Simulation summary

At the r²SCAN+rVV10 level, polar orthorhombic Hf0.5Zr0.5O2 (space group 29) with cation-site Be at 3.12% and compensating O vacancies on 1.56% of the O sublattice (εxx = εyy = +2% referred to the polar phase's (111) plane, this phase's own lowest-energy orientation, one SQS realization, Zr16Hf15BeO63) shows an effective coordination number (ECN) of Be of 3.0, a mean bond length around Be of 1.562 Å, an effective coordination number (ECN) of Hf of 6.6, a mean bond length around Hf of 2.134 Å, an effective coordination number (ECN) of Zr of 6.5 and a mean bond length around Zr of 2.150 Å.